When O interstitial in low-density amorphous InGaZnO<sub>4</sub> (4.75 g/cm³) (site of a peroxide dumbbell at defect charge 0, one O lying 1.89 Å from Ga and 2.15 Å from In, its partner 2.05 Å from Zn and 2.22 Å from In) is calculated with HSE06 (relaxed in HSE06) (remark: a learned potential made the glass; not checked against measurements, and a related check on crystals missed; the RPA puts such levels lower in energy; one site in one model; includes a lasting rearrangement of the glass), the (0/−2) level's depth below the conduction band minimum is 1.28 eV.